Calculated properties

At the DFT (PBEsol) level, a lone V ad-atom on Rh(110) (remark: the adatom is metastable, as it's lower once it enters or rearranges the surface; functionals disagree on its spin) shows an energy change on exchange with a surface atom of -0.477 eV. According to r2SCAN+rVV10, an individual Si atom on the (100) surface of Nb has an energy change on exchange with a surface atom of 1.339 eV. According to DFT (PBEsol), a single tungsten adatom on Ta(110) whose surface layer is a quarter Cr (remark: the added element's arrangement is assumed) has an energy change on exchange with a surface atom of -0.153 eV. According to r2SCAN+rVV10, a single Rh adatom on Mo(211) (remark: the program warned about an electronic state; the slab's magnetism may be an artefact) has an energy change on exchange with a surface atom of 0.994 eV. According to DFT (PBEsol), a single cobalt adatom on Al(111) whose surface layer is a quarter Mo (remark: the adatom is metastable, as it's lower once it enters or rearranges the surface; the adatom is partly embedded, or the surface buckles under it; functionals disagree on its spin; the added element's arrangement is assumed) has an energy change on exchange with a surface atom of -0.848 eV. According to r2SCAN+rVV10, an individual Ge atom on the (111) surface of Ag has an energy change on exchange with a surface atom of 0.225 eV. According to r2SCAN+rVV10, a single Mg adatom on Cu(110) has an energy change on exchange with a surface atom of 0.056 eV. At the r2SCAN+rVV10 level, a single Co adatom on 1 ML pseudomorphic Cu/Ir(111) (remark: the added element's arrangement is assumed) shows an energy change on exchange with a surface atom of -0.504 eV.